Q: What does r²SCAN give for As_P in zincblende BP (F-43m) (charge-neutral)?
A: The As displacement from the ideal lattice site is 0.00 Å.

Q: What does r²SCAN give for the nearest metal to an H on metal at an O vacancy holding one H (charge -1; with two electrons trapped on metals) in InGaZnO₄ with an amorphous structure (remark: such values missed their lab check; a learned potential made the glass; some sites may ionize in a larger cell; some sites include a lasting rearrangement of the glass; most sites are probably less stable than at charge +1)?
A: The magnitude of the ⁶⁷Zn quadrupole coupling constant C_Q, averaged over 15 sites where the metal is Zn is 20.7 MHz, the lowest absolute value of C_Q(⁶⁷Zn) across 15 Zn-occupied sites is 13.1 MHz, the upper end of the range of ⁶⁷Zn C_Q magnitudes across 15 sites occupied by zinc is 30.6 MHz, the standard deviation (1σ) of the magnitude of the ⁶⁷Zn quadrupolar coupling constant C_Q over 15 Zn sites is 4.7 MHz, the size of the quadrupole coupling C_Q of ⁶⁷Zn (mean over the 12 sites where it's bonded to 3 O and 1 H) is 20.7 MHz and the size of the quadrupole coupling C_Q of ⁶⁷Zn (mean over the 3 sites where it's bonded to 4 O and 1 H) is 20.8 MHz.

Task: estimate the r2SCAN+rVV10 result for the coincidence interface of Mo(001) with TiN(001) (coincidence-site match of 8:9 surface cells, θ = 45°, TiN strain -0.7%, -0.7%) (remark: not checked against measurements; an idealized interface; a lower structure may exist).
Answer: work of separation for cohesive failure in the Mo, leaving its interfacial layer bonded to the other side 5.53 J m⁻²

Task: estimate the r2SCAN-D4/SMD//B3LYP-D4 result for joint attack of aqueous HF and H₃O⁺ on cluster-modeled low-k organosilicate (Si(CH₃)₂(OH)-OSiH₃) with Si-O bond rupture (3 more waters included explicitly, 1 mol dm⁻³ etchant with its components already associated, proceeds directly with no adduct) (remark: this method missed its lab check).
Answer: Gibbs free energy of the reactant complex relative to the separated reactants at 25 °C 21.1 kJ/mol, G_rel of the TS (Si–F formation + Si–O scission + 3 H transfers, 25 °C, zero at isolated reactants) 79.8 kJ/mol and Gibbs energy ΔG of the post-reactive complex relative to the reactants at infinite separation (25 °C) 10.9 kJ/mol

Task: estimate the r2SCAN with spin–orbit coupling + Boltzmann transport with a constant mean free path result for Lu3Ru2Ge3 (Cmcm) (r2SCAN structure, axes a < b < c) (remark: the same calculation in r2SCAN missed its lab check; so anisotropic that a polycrystal's value can lie far from the mean).
Answer: low-field Hall coefficient R0 for H ∥ a at T = 295 K 4.45 ×10⁻¹⁰ m³/C, ordinary low-field Hall coefficient RH for B ∥ b at 295 K (negative for electrons) 7.26 ×10⁻¹⁰ m³/C, 295 K low-field ordinary Hall coefficient (B along c, electrons negative, holes positive) 8.51 ×10⁻¹⁰ m³/C and directional mean of the ordinary Hall coefficient for ωcτ ≪ 1 at 295 K (RH < 0 for electrons) 6.74 ×10⁻¹⁰ m³/C

Q: What does PBEsol ΔSCF on r2SCAN+rVV10 geometries give for a C atom (in C2H6N; bonded to 3 H and N; one of 2 alike) of the adsorbed product of the step SiMe3(NMe2) → SiMe3* + NMe2* on clean wz-ZnO(10-10) surface (0.75 nm⁻² coverage) (remark: its lab check passed, but had no case like this; the product may have lower forms)?
A: The BE(C 1s) relative to E_vac of the surface prior to adsorption (single-line experimental calibration) is 290.03 eV.

Task: estimate the PBEsol ΔSCF on r2SCAN+rVV10 geometries result for a surface Ga atom (bonded to 3 As, and to Cl of the adsorbate; 0.3 Å below the adsorbate-free surface's top heavy atom) beside the adsorbed product of the step MoO2Cl2 → MoO2Cl* + Cl* on bare GaAs(110) (coverage 0.74 per nm²) (remark: its lab check passed, but had no case like this; the product may have lower forms).
Answer: EB(Ga 2p3/2) − EB(substrate Ga 2p3/2) 0.21 eV

Q: What does ωB97M-V//PBE0-D3(BJ) give for gaseous CuCp?
A: The spin multiplicity 2S+1 of the electronic ground state is 1.

Task: estimate the harmonic transition-state theory on optB88-vdW//rev-vdW-DF2 result for the reaction HCl* → Cl* + H* on Al/Ni-terminated NiAl(110) precovered with 8.5 O per nm² (A = 0.94 nm²) (remark: the same calculation in rev-vdW-DF2 missed its lab check on clean surfaces' barriers; the surface itself rearranges; the layer rearranges into a higher form than its reference, and a lower one may exist; the barrier may be too high, as the path starts above the reactants' lowest state).
Answer: log10 of the site-normalized backward rate constant in s⁻¹ at unit coverages, 300 °C 3.5

Task: estimate the scalar-relativistic r2SCAN result for an isolated neutral Ne–Si atom pair (lowest state found, repulsive part of V(R), classical collision of moving Ne with stationary Si, lab-frame projectile energy) (remark: not checked against measurements).
Answer: nuclear stopping cross-section εn at an incident energy of 172 eV 184 eV Å², nuclear stopping cross-section εn at an incident energy of 516 eV 319 eV Å², nuclear stopping cross-section εn at an incident energy of 1719 eV 434 eV Å² and nuclear stopping cross-section εn at an incident energy of 5156 eV 518 eV Å²

Task: estimate the r2SCAN+rVV10 result for a C atom (bonded to H, 2 C and Co, and to Ru of the surface) of intact adsorbed CoCp2 on Ru(0001), with a quarter layer of O in hcp hollows (2×2) (coverage 0.99 per nm²).
Answer: bond distance R(C–H) 1.19 Å, d(C–C) 1.44 Å, bond distance R(C–Co) 2.13 Å, adsorbate–surface C–Ru bond length 2.22 Å and vertical distance above the highest heavy atom of the adsorbate-free surface 1.1 Å

Task: estimate the r2SCAN+rVV10 result for an isolated slab with 6 metal-atom layers built from bulk antipolar Pbca Hf₀.₅Zr₀.₅O₂ in the (100) orientation (indexing cell: 10.0 × 5.2 × 5.1 Å, cation order: alternating Hf/Zr planes, adsorbates: none) (remark: not checked against measurements).
Answer: average bond length in cation layer 1 from the surface (averaged over both surfaces) 2.080 Å, average bond length in cation layer 2 from the surface (averaged over both surfaces) 2.137 Å and average bond length in cation layer 3 from the surface (averaged over both surfaces) 2.144 Å

Task: estimate the r2SCAN+rVV10 result for the band of the O-H stretch of hydrogen-bonded OH bonded to Si (the lower in wavenumber of 2 such; one mode per cell) at the reacting site after the step Hf-O-H* + SiCl4 → Hf-O-SiCl3* + HCl (earlier: HfCl4 binds at O-H and loses Cl as HCl, then H2O replaces the grafted group's Cl with OH, releasing HCl (three times)) on hydroxylated (101) face of α-cristobalite SiO₂ with 4.9 OH nm⁻² present as single silanols (simulation cell of 1.6 nm²) (remark: such values missed their lab check in r2SCAN+rVV10; the product may have lower forms).
Answer: harmonic vibrational wavenumber ν̃ 3441 cm-1 and ω_harm (D in place of H) 2511 cm-1

Q: What does PBE0-D3(BJ) give for the gas-phase reaction ZrCl3(NHMe) → ZrHCl3 + HN=CH2?
A: The imaginary frequency of the transition state (absolute value) is 215 cm-1, the d(C-H) of the breaking bond in the transition state is 2.169 Å, the d(Zr-N) of the breaking bond in the transition state is 2.340 Å and the TS Zr-H bond distance (bond being made) is 1.868 Å.

Task: estimate the transition-state theory on HSE06-D3(BJ)//r2SCAN+rVV10 result for the reaction C3H9OSi* + H2O → C3H10OSi + OH* at a full inhibitor layer of methoxytrimethylsilane (bound by SiMe3(OMe) + H* → SiC3H9* + CH4O; 2.5 per nm²) on amorphous HfO2 with 6.7 OH per nm² (1.19 nm² cell, gas at 10 Pa) (remark: r2SCAN+rVV10 missed its lab check on layers' densities and losses; one patch of a glass that a learned potential made).
Answer: Arrhenius activation energy of the reaction from the adsorbed state at 250 °C 0.97 eV, log10 k_fwd (k_fwd in s⁻¹, adsorbed reactant) at 250 °C 3.0, log10 kr (reverse reaction, kr in s⁻¹) at 250 °C 8.8, Arrhenius activation energy for desorption of the gaseous product at 250 °C 0.64 eV, log10[k_des(product) (s⁻¹)] at 250 °C 11.0 and log10 of the reactive sticking probability at 250 °C -6.1

Task: estimate the HSE06 (relaxed in HSE06) + transition-state theory with r2SCAN prefactors result for a-In-Ga-Zn-O (In:Ga:Zn = 10:1:1) containing an H_i defect (independent structural model 5 with 177 atoms) (remark: a learned potential made the glass; the activation energy is too high, to judge by measurements).
Answer: log10 D (cm²/s) at 100 °C, q = +1 -19.2, log10 D (cm²/s) at 200 °C, q = +1 -15.4, log10 D (cm²/s) at 300 °C, q = +1 -12.9 and log10 D (cm²/s) at 400 °C, q = +1 -11.2

Q: What does RPA give for Ir(111) under a methylated silica monolayer that faces it with 2 metal-bound oxygens and 2 hydroxyl groups per Si8O12 cell (model low-k film) (remark: not checked against measurements; an idealized interface; sensitive to the k-points)?
A: The energy gained as the hydroxylated monolayer bonds to the metal and releases H2 (positive if favorable) is 0.038 J/m².

Task: estimate the r2SCAN with HSE06 band edges result for Kᵢ in beta-Si₃N₄ (Δμi = 0 for all elements, relative to the elemental phases) (remark: a lower state may be missing; not checked against measurements).
Answer: formation energy with the Fermi level at midgap 1.44 eV and equilibrium charge state for a mid-gap Fermi level 1 e

Q: What does r2SCAN+rVV10 give for bis(cyclopentadienyl)ruthenium adsorbed on a full inhibitor layer of 3-hexyne (bound by hexyne → C6H9* + ½ H2; 2.8 per nm²) on pristine (100) surface of TiN (supercell area of 1.78 nm²) (remark: its electronic state is in doubt)?
A: The minimum interatomic distance between H of the adsorbed molecule and C of the inhibitor layer is 2.65 Å, the elevation of the precursor's Ru above the highest non-hydrogen atom of the undisturbed layer is 1.6 Å and the net molecular charge in the adsorbed state (Bader partitioning) is 0.01 e.

Q: What does harmonic transition-state theory on RPBE//rev-vdW-DF2 give for the reaction CH3CCHCCH* + O* → CH2CCHCCH* + OH* on Mo(321)?
A: The log10(kf/s⁻¹) at 200 °C, per site at unit coverages is -5.1, the log10(kf/s⁻¹) at 300 °C, per site at unit coverages is -2.1, the log10(kf/s⁻¹) at 400 °C, per site at unit coverages is 0.1 and the log10 of the site-normalized backward rate constant in s⁻¹ at unit coverages, 300 °C is 2.4.

Task: estimate the rev-vdW-DF2 result for the reaction Ir(Cp)* + O* → Ir(cyclo[CCHCHCHCH])* + OH* on Ir(111) (remark: this method missed its lab check).
Answer: ΔE‡ from the separately adsorbed reactants 1.89 eV

Task: estimate the transition-state theory on optB88-vdW//r2SCAN+rVV10 result for isopropanol adsorbed on OH-terminated amorphous Al₂O₃ (7.2 OH nm⁻²) (1.11 nm² slab cell, gas phase at 10 Pa) (remark: not checked against measurements; one patch of a glass that a learned potential made; the slab has a lower form).
Answer: log10 of the equilibrium fractional coverage by the intact molecule at 250 °C, ignoring reactions -1.8

Task: estimate the ωB97M-V/SMD//B3LYP-D4 result for Si–Si oxidation by HO₂⁻(aq) in silicon modeled as the Si(SiH₃)₂F-SiH₃ cluster (3 extra explicit H2O, [etchant] = 1 M, multistep oxidation pathway) (remark: this method missed its lab check; rough, as its top isn't a saddle).
Answer: free energy of activation ΔG_act (25 °C, max. rise from reactants or any prior minimum, even off-path) 29.8 kJ/mol, log10 of the per-bond transition state theory rate in s⁻¹ at 25 °C in 1 M etchant 7.6 and log_10 of the per-bond second-order Eyring rate constant (M⁻¹ s⁻¹) at 25 °C in the dilute limit 9.4

Task: estimate the rev-vdW-DF2 result for ZrCl4 adsorbed on bare CoSi2(111), ending in a Si-Co-Si trilayer (coverage 0.91 per nm², intact) (remark: not checked against measurements; at best metastable, as a reacted form is lower in r2SCAN+rVV10).
Answer: adsorption energy (negative if bound) -0.99 eV

Q: What does harmonic transition-state theory on RPBE//rev-vdW-DF2 give for C₂H₅(ads) → CH₃CH(ads) + H(ads) on RhAl(110) with mixed Al/Rh termination?
A: The log₁₀ of the forward rate constant kf (s⁻¹) at 200 °C is 6.4, the log₁₀ of the forward rate constant kf (s⁻¹) at 300 °C is 7.4, the log₁₀ of the forward rate constant kf (s⁻¹) at 400 °C is 8.2 and the log10 of the site-normalized backward rate constant in s⁻¹ at unit coverages, 300 °C is 9.2.

Task: estimate the ωB97X-D3(BJ) result for gaseous TiF4(OH2)⁺ (doublet, in loosely held pieces, cation of: aquatetrafluorotitanium) (remark: DFT may falsely share the charge between the ion's pieces).
Answer: vibrational zero-point energy 0.779 eV, lowest harmonic frequency 31 cm-1 and harmonic wavenumber of the highest-frequency mode 3576 cm-1

Task: estimate the HISS result for a Si dangling bond (backed by three O) near the interface of SiO2 on Si0.75Ge0.25(001) strained to Si (3.6 Å into the amorphous SiO2 from interface 2, total charge 0, reaction: Si• + HF → Si-F + H) (remark: one path at one site in one model; the released atom ends up bonded, not free; not checked against measurements).
Answer: ETS − EIS 1.21 eV

Q: What does RPBE give for a silicon dangling bond with three oxygen back bonds near the interface between SiO₂ and Si(001) (model 4) (3.8 Å into the amorphous SiO2 from interface 1, total charge 0, reaction: Si• + H2 → Si-H + H) (remark: one path at one site in one model; the same calculation in HSE06 missed its lab check)?
A: The initial-state energy relative to the isolated neutral dangling bond and gas-phase H₂ is 0.31 eV, the relative energy of the transition state (zero: separated neutral dangling bond and H₂ gas molecule) is 0.82 eV, the relative energy of the final state (zero: separated neutral dangling bond and H₂ gas molecule) is 0.74 eV and the energy of the separated products relative to the separated reactants is 0.50 eV.

Q: What does r²SCAN give for an H atom (neighbours In at 1.78 Å (which has 6 O), In at 2.06 Å (5 O); nearest O at 2.39 and 2.47 Å) at interstitial H (charge -1; as H on metal; nearest metals In at 1.8 Å, In at 2.1 Å, Zn at 2.3 Å, In at 3.2 Å and In at 3.3 Å) in amorphous phase of In-Ga-Zn-O with 5:1:3 cation stoichiometry (remark: such values missed their lab check, which had only other elements; a learned potential made the glass; usually not the lowest form at this charge; includes a lasting rearrangement of the glass)?
A: The C_Q(²H) is 0.071 MHz and the quadrupolar asymmetry is 0.18.

Task: estimate the HSE06+rVV10 on r2SCAN+rVV10 geometries result for one Sn atom on a substrate-free GaSe single layer with an isolated Se vacancy in the uppermost Se plane (remark: the same calculation in r2SCAN+rVV10 missed its lab check; may not be converged).
Answer: depth of the deepest binding site below the free-atom energy (positive if bound) 3.43 eV, penetration transition-state energy vs. free atom -0.70 eV, relative energy of the deepest site (zero: adatom on pristine sheet) -2.59 eV and energy at the top of the pass-through path measured from the adatom state on the pristine monolayer 0.14 eV

Q: What does r2SCAN on r2SCAN+rVV10 geometries give for a C atom (bonded to H, 2 C and Pt; C-C 1.41 to 1.43 Å, C-Pt 2.33 Å; one of 2 alike) of gaseous trimethyl(methylcyclopentadienyl)platinum (Pt(MeCp)Me3) (one molecule in free space)?
A: The net Bader charge of the carbon atom in the ground state is -0.17 e, the Bader charge on C in the core-hole state, including the charge of the hole is -1.22 e and the range (max − min) of C 1s shifts over like atoms in the initial-state approximation is 0.07 eV.

Task: estimate the ωB97M-V//ωB97X-D3(BJ) result for the product complex of the gas-phase silylation Nb(N(CH3)2)5 + SiH4 → Nb(N(CH3)2)4(SiH3) + HN(CH3)2 (singlet) (remark: not checked against measurements).
Answer: ΔH_298 with respect to the isolated reactants 14.9 kJ/mol